{"formula": "tetragonal Fe2Mn5S8", "sg": "P-42m, #111", "xc": "r2SCAN meta-GGA", "volumetric mass density [g/cm3]": 3.33, "cohesive energy [eV/atom]": 4.17}
{"formula": "cubic NbLuBa2O6", "sg": "Fm-3m, #225", "xc": "r2SCAN meta-GGA", "volumetric mass density [g/cm3]": 7.16, "formation energy with respect to competing phases [meV per atom]": -83}
{"formula": "tetragonal Sr3Ge2O7", "sg": "I4/mmm, #139", "case": "no spin", "xc": "r2SCAN meta-GGA", "volumetric mass density [g/cm3]": 5.93, "cohesive energy [eV/atom]": 5.33}
{"formula": "rhombohedral VNa3O4", "sg": "R3c, #161", "xc": "r2SCAN meta-GGA", "volumetric mass density [g/cm3]": 2.75, "formation energy with respect to competing phases [meV per atom]": 27, "cohesive energy [eV/atom]": 4.72, "measured": "VNa3O4 (cubic): density = 2.722 g/cm³"}